Simulation summary

Crystal, Case, Functional, Remark, Result
gas-phase reaction RuBr3 + SiH4 → RuHBr2 + SiH3Br, -, transition-state theory on ωB97M(2)//PBE0-D3(BJ), not checked against measurements; oxidative addition wasn't searched, common logarithm of the pseudo-unimolecular rate constant in s⁻¹ at 200 °C with the co-reactant at 100 Pa 1.9; common logarithm of the pseudo-unimolecular rate constant in s⁻¹ at 300 °C with the co-reactant at 100 Pa 2.1; common logarithm of the pseudo-unimolecular rate constant in s⁻¹ at 400 °C with the co-reactant at 100 Pa 2.2
third transition state in the aqueous cleavage of the In-O bond of In(OH)2(H2O)-OIn(OH)2(H2O) (a cluster model of In2O3) by NH2OH (by its O), "3 further explicit waters, etchant at 1 mol/L, a path on which the metal first binds the new group; at this point: In-O breaks", ωB97M-V/SMD//B3LYP-D4, -, In–O(leaving group) Wiberg bond index 0.07; charge of the central In in Knizia's intrinsic atomic orbital scheme 1.56 e; intrinsic atomic orbital (IAO) charge of the departing oxygen -0.92 e